DFT results

Within SCAN+rVV10, neutral interstitial tellurium (Te_i) in monoclinic Cd3Hg2ZnTe6 (space group #6) (24-atom cell, chemical potentials of the pure elements) (remark: doubtful: it includes the strain energy of another functional's geometry) is found to have a formation enthalpy of 1.04 eV.